[r2SCAN meta-GGA] NaBaBi (space group F-43m, no. 216): volumetric mass density = 4.72 g/cm^3, energy relative to competing phases = 80 meV atom⁻¹, E_coh per atom = 2.69 eV/atom